DFT results

When the transition state of the gas-phase ligand exchange TiI4 + Al(N(CH3)2)3 → Ti(N(CH3)2)I3 + Al(N(CH3)2)2I (singlet path) is calculated with ωB97X-D3(BJ), the distance between the Al and I atoms of the bond being made is 3.09 Å and the Mayer bond order of the incipient Al···I bond is 0.20.

When the gas-phase dissociative ionization e⁻ + Sc(SH)3 → Sc(SH)2⁺ + SH + 2 e⁻ is calculated with PBE0-D3(BJ)//ωB97X-D3(BJ) (remark: not checked against measurements), the 0 K thermochemical threshold energy is 10.59 eV.

When Ta(NtBu)(NEt2)3 adsorbed on Si(100)-(2×1), with one H on each dimer atom (molecular adsorption, coverage 0.42 nm⁻²) is calculated with ωB97M-V//r²SCAN+rVV10 (remark: not checked against measurements), the adsorption energy E$_{ads}$ (negative = exothermic) is -0.95 eV.

We ran a mean-field microkinetic model on r²SCAN+rVV10//rev-vdW-DF2 (worse than guessing on published processes) on thermal Ir ALD (precursor: Ir(COD)Cp, reactant: H$_{2}$, substrate: Ir(111)) (doses: 10 Pa for 2 s then 100 Pa for 10 s, with 5 s purges, cod: 1,5-cyclooctadiene) (remark: this model missed its lab check; the model has no sink for the precursor's carbon, so any that stays limits growth) and found that its minimum ALD-window substrate temperature (50–400 °C scanned) is 325 °C.

When the reaction GeH2(g) + Cl* → GeH2Cl* (insertion in a surface bond) at a surface Ge atom next to Ge on Cl-covered Si(001)-2×1 (2.36 nm² cell) is calculated with ωB97M-V//r²SCAN+rVV10 with a CCSD(T) cluster correction (remark: not checked against measurements), the adsorption energy prior to reaction, negative for binding is -0.44 eV and the overall reaction energy, from the separated reactants to the product is -2.23 eV.

When Pca2₁ HfO$_{2}$ with an uncompensated oxygen-vacancy concentration of 1.56% of the O sublattice ((001) film at +2% biaxial strain, Hf32O63 cell, uniform polarization reversal with oxygen crossing the cation planes, through Pbcm) is calculated with LDA (remark: not checked against measurements), the activation barrier for ferroelectric switching is 142.1 meV per formula unit, the energy of the switched state relative to the initial state, with the dopant sites unchanged is 0.0 meV per formula unit and the ferroelectric polarization P$_{s}$ along c, half of the total reversal 2P_s is 67.5 μC cm⁻².

When Pca2₁ ZrO$_{2}$ with an uncompensated oxygen-vacancy concentration of 1.56% of the O sublattice ((111) thin film biaxially strained by +2%, Zr$_{32}$O$_{63}$ simulation cell) is calculated with r²SCAN+rVV10, the average QTAIM atomic charge of Zr is 2.65 e and the average QTAIM atomic charge of O is -1.35 e.

When the dissociation of adsorbed O$_{2}$ into 2 adsorbed O atoms on Rh(111) at an EtCp coverage of 1.9 nm⁻² (1.57 nm² of surface per periodic cell) is calculated with r²SCAN+rVV10//rev-vdW-DF2 (remark: the same calculation in rev-vdW-DF2 missed its lab check on clean surfaces' barriers; the slab's lower magnetic state isn't used), the energy barrier for the surface reaction from the adsorbed initial state is 0.13 eV and the activation barrier for the back reaction starting from separately adsorbed products is 2.59 eV.

We ran r²SCAN on V_O defect in the interface region of a-Al$_{2}$O$_{3}$ on a-InGaZn$_{4}$O$_{7}$ (within a-InGaZn$_{4}$O$_{7}$, 2.2 Å beyond interface 1, first shell of 4 Zn) (remark: one site in one model; shallow levels aren't counted; a lower structure may be missing) and found that its q(E$_{F}$ = E$_{VBM}$), a-InGaZn$_{4}$O$_{7}$ is 2 e and its q(E$_{F}$ = E$_{CBM}$), a-InGaZn$_{4}$O$_{7}$ is 0.00 e.

When the reaction RuCp2 → C10H9Ru* + H* (by C-H scission; RuCp2 = bis(cyclopentadienyl)ruthenium) at a full inhibitor layer of butanethiol (bound by BuSH → C4H9S* + ½ H2; 6.1 per nm²), less one molecule per cell, on clean copper (111) surface (1.48 nm² slab cell, gas phase at 10 Pa) is calculated with transition-state theory on rev-vdW-DF2//r²SCAN+rVV10 (remark: not checked against measurements; assumes that the H is carried off; with estimated vibrations), the log10 of the net rate per site in s⁻¹ at 150 °C, ignoring competing reactions is -24.9, the log10 of the net rate per site in s⁻¹ at 250 °C, ignoring competing reactions is -20.1 and the log10 of the net rate per site in s⁻¹ at 350 °C, ignoring competing reactions is -16.8.

We ran LDA on polar orthorhombic (Pca21) HfO2 with La on 3.12% of the cation sites and Nb on 3.12% of the cation sites (stress-free, one quasi-random Hf30LaNbO64 cell, uniform polarization reversal through the tetragonal structure) (remark: the same calculation in r2SCAN+rVV10 missed its lab check; real films switch at far lower fields) and found that its intrinsic coercive field for forward switching, from the steepest slope of the energy path is 16.9 MV/cm and its backward-switching intrinsic E$_{c}$, from the steepest gradient of the energy–polarization path is 16.7 MV/cm.

When MgCp2 adsorbed on amorphous SiO2 with 4.1 Si-CH3 per nm² (molecular adsorption, coverage 0.69 nm⁻²) is calculated with RPBE-D3//r²SCAN+rVV10 (remark: not checked against measurements; one small patch, and a learned potential made the glass), the adsorption energy E$_{ads}$ (negative = exothermic) is -0.54 eV.

When the reaction SiH2Cl2(g) → SiHCl2* + H* (dissociative adsorption; SiHCl2 goes to the Ge rest atom and H to the Ge adatom) at an adatom and the nearest rest atom (bare Ge and bare Ge) on clean (111) surface of germanium in its 2×2 adatom reconstruction (cell cross-section 1.66 nm² parallel to the surface) is calculated with RPBE//r²SCAN+rVV10 (remark: r2SCAN+rVV10 missed its lab check on barriers), the activation barrier from the adsorbed state is 0.80 eV, the apparent activation energy (TS relative to the separated reactants) is 1.00 eV, the E$_{a}$,rev is 0.30 eV and the overall activation energy, largest rise from any state to a later one is 1.00 eV.

When the reaction SiIOH* → SiOH* + I* on Si-terminated Mo3Si(110) is calculated with harmonic transition-state theory on r²SCAN+rVV10//rev-vdW-DF2 (remark: the same calculation in rev-vdW-DF2 missed its lab check on barriers), the log10 k$_{fwd}$ (s⁻¹) at 200 °C is 11.2, the log10 k$_{fwd}$ (s⁻¹) at 300 °C is 11.5, the log10 k$_{fwd}$ (s⁻¹) at 400 °C is 11.7 and the lg(k$_{rev}$/s⁻¹) at 300 °C, site-normalised, unit coverages is 10.2.

We ran HSE06-D3(BJ)//r²SCAN+rVV10 on the ligand transfer F* + Hhfac → hfac* + HF, which hands hfac to a top Zn atom (originally bonded to 5 F) on (110)-oriented ZnF$_{2}$ surface (simulation cell with a 1.65 nm² cross-section parallel to the surface) (remark: not checked against measurements; the product has a lower form) and found that its reaction energy from the separated reactants to the separated products is -0.02 eV.

When the $\mathrm{N_{i}}$–$\mathrm{H_{i}}$ complex in wurtzite aluminum nitride (defect charge -2, Cs point symmetry) is calculated with RPBE at r²SCAN's lattice, the H–Al separation averaged over 2 neighbours of the defect's hydrogen atom (72-site supercell, single-k-point sampling) is 1.759 Å and the d(N–N) at the defect (72-site cell, 1 k-point) is 1.557 Å.